Calculated properties

According to N12, BaO$_6$PW (P312) has an enthalpy of formation of -2.26 eV/atom. At the SevenNet-l3i5+D3(BJ) (machine-learned potential) level, CdHg3S4 (R3m) (+2.4% uniaxial strain along [11-20]) shows a V/N of 26.0 Å³ per atom.